First-principles data

monoclinic PuNpNa2Cl8 (#10) / r2SCAN+rVV10 / net magnetization 0.75 μ_B/atom
monoclinic NiSrBa (#12) / r2SCAN+rVV10 / net magnetization 0.00 μ_B/atom
trigonal Cd2AgK3Cl9 (#164) / r2SCAN+rVV10 / net magnetization 0.00 μ_B/atom
monoclinic Mn5As (#12) / DFT (r2SCAN) / net magnetization 0.00 μ_B/atom
VF3·3H2O (R3m) / r2SCAN+U+rVV10 / net magnetization 0.00 μ_B/atom
rhombohedral KU2P3O12 (#167) / r2SCAN+U / net magnetization 0.22 μ_B/atom
orthorhombic ZnRh2V (#47) / DFT (r2SCAN) / net magnetization 0.00 μ_B/atom
MgV3O8 (C2/c) / r2SCAN+U / net magnetization 0.00 μ_B/atom
orthorhombic FeCoFrF6 (#74) / r2SCAN+U / net magnetization 0.22 μ_B/atom
monoclinic Cu2Bi3Sb3O14 (#12) / r2SCAN+U / net magnetization 0.00 μ_B/atom
GdIr2Si2 (P4/nmm) / DFT (r2SCAN) / net magnetization 0.00 μ_B/atom
monoclinic NpRb2CsF6 (#12) / DFT (r2SCAN) / net magnetization 0.40 μ_B/atom